[DD-PBE0 on HSE06 geometries] α-quartz SiO₂ (P3₂21, No. 154), C_Si, charge +1, spin 1/2, about C1 symmetry, nucleus: O with 2 Si at 1.60 to 1.62 Å, 2.58 Å from the atom with the most spin: a_iso(¹⁷O) = -4.17 MHz, anisotropic part b of the ¹⁷O hyperfine interaction (A∥ = a_iso + 2b) = -7.18 MHz, quadrupolar coupling constant χ of oxygen-17 = -5.52 MHz, N↑ − N↓ in the atom's Voronoi cell = 0.035 electrons
[PBEsol on HSE06 geometries] monoclinic HfO₂, Vac_O-La_Hf complex, charge -2, spin 1/2, on the O site with 3 Hf at a mean 2.08 Å, about C1 symmetry, nucleus: O with 4 Hf at 2.15 to 2.31 Å, 3.96 Å from the atom with the most spin: a_iso(¹⁷O) = -5.68 MHz, anisotropic part b of the ¹⁷O hyperfine interaction (A∥ = a_iso + 2b) = -1.61 MHz, quadrupolar coupling constant χ of oxygen-17 = -0.80 MHz, N↑ − N↓ in the atom's Voronoi cell = 0.022 electrons